Computed values

1. AgBSe2 (C2/c): LDA (remark: doubtful: it includes the strain energy of another functional's geometry) ΔH<sub>f</sub> 0.01 eV/atom